Simulation summary

Within PBEsol+D3, magnesium cadmium mercury telluride (Mg2Cd2HgTe5) (space group Imm2) is found to have a calculated min. direct gap of 1.261 eV.
Within r²SCAN+rVV10, hafnium tin platinum selenide (HfSnPtSe6) (space group R3) (-2.4% biaxial strain parallel to (0001)) is found to have a volume per atom of 24.3 Å^3/atom.